Calculated properties

At the DFT-r2SCAN level, rhombohedral Ga$_{3}$Co$_{8}$Mn$_{4}$Si [R$\bar{3}$m] shows a magnetic moment at the Si site of -0.07 μB.